Simulation summary

## ZnPb (110) surface (space group Pm-3m), 15.5 Å thick film
DFT-PBE results
work function: 3.96 eV

## CoPtNi2Si4 (space group Pm), Ga substituting for Si (site 2 of 4), 6.25% Ga
DFT-r2SCAN results
density of states within about 0.4 eV of the Fermi level: 0.276 states/eV per atom

## Zn4SO3 (space group P-43m)
revPBE+D3 results
calculated widest gap near the Fermi level: 0.697 eV
calculated gap between filled and empty levels: 0.697 eV

## LaRu4P12 (space group Im-3)
vdW-DF-C09 results
density of states within about 0.4 eV of the Fermi level: 0.226 states/eV per atom

## AlB4As5 (11-20) surface (space group R3m), 7.0 Å thick film
DFT-PBEsol results
mean distance to the nearest neighbour: 2.070 Å
distance between the film's outermost nuclei: 6.693 Å
shortest distance between two atoms: 1.991 Å

## MnZnSe2 (space group P-3m1)
DFT-PBEsol results
remark: without LO-TO splitting
highest zone-center phonon frequency: 204 cm⁻¹

## copper monoxide (space group P42/mmc), F_O defect, 1 in every 16 substituted
DFT-r2SCAN results
density of states within about 0.4 eV of the Fermi level: 0.592 states/eV per atom

## tetragonal molybdenum(IV) oxide (100) surface, 11.7 Å thick film
DFT-PBE results
remark: doubtful
density of states within about 0.2 eV of the Fermi level: 0.377 states/eV per atom
spin polarisation near the Fermi level: 31.62 %
largest spin moment on one atom: 1.780 μB

## quartz (silicon(IV) oxide) (space group P3221), (0001) surface plane, 12.7 Å thick film
DFT-PBEsol results
electron affinity: 4.62 eV
experiment: SiO2 (amorphous): electron affinity = 0.9 eV (298 K)

## MgCd2ZnO4 (space group Amm2)
DFT (LDA) results
calculated widest gap near the Fermi level: 0.471 eV
calculated gap between filled and empty levels: 0.471 eV

## L12 Pd3Pt
DFT-PBE results
volume: 15.3 Å³ per atom

## Li2Si (space group R-3m)
DFT-PBEsol results
density of states within about 0.2 eV of the Fermi level: 0.179 states/eV per atom

## Lu2TaNbO8 (space group P2)
SevenNet-0 (machine-learned potential) results
remark: doubtful: it relaxed to a cell whose proportions differ from the given one's by over 8%
volume: 12.6 Å³ per atom

## Hf2ZrVN4 (space group Cmmm)
DFT-r2SCAN results
net magnetic moment: 0.22 μB per atom

## Ag4Br3Cl (space group Pm-3m)
DFT-PBEsol results
volume: 22.3 Å³ per atom

## GaAl2Sb3 (space group P3m1), neutral V_Sb defect (next to 3 Al and 1 Ga), 24 atoms/cell
DFT-HSE06 results
remark: doubtful
net spin moment of the cell: 0.500 μB
largest spin moment on one atom: 0.032 μB

## nickel sulphide (001) surface (space group Fm-3m), 18.6 Å thick film
DFT-PBEsol results
surface energy: 0.47 J/m²

## ZnTi4As4Se (001) surface (space group I4/mmm), 10.1 Å thick film
DFT-PBEsol results
work function: 4.34 eV

## ZnLa2P2Te (11-20) surface (space group P-6m2), 9.2 Å thick film
DFT-PBE results
surface energy: 0.56 J/m²

## LiGeSi (11-20) surface (space group R3m), 5.8 Å thick film
DFT-PBE results
mean distance to the nearest neighbour: 2.486 Å
distance between the film's outermost nuclei: 4.613 Å
shortest distance between two atoms: 2.373 Å

## cubic zirconium oxide sulfide, Cl_S defect, 1 in every 8 substituted
DFT-PBEsol results
lattice constant a: 5.680 Å
mean distance from the doped site to its 11 nearest neighbours: 2.908 Å
change in volume per atom: 0.176 %

## NaMoO3 (space group R-3c)
DFT-PBEsol results
density of states within about 0.4 eV of the Fermi level: 0.214 states/eV per atom

## AgLiCl2 (10-10) surface (space group R-3m), 7.5 Å thick film
DFT-PBEsol results
electron affinity: 4.13 eV

## Ga2AlNP2 (space group P3m1), (11-20) surface, 5.5 Å film
DFT-PBEsol results
surface energy: 0.79 J/m²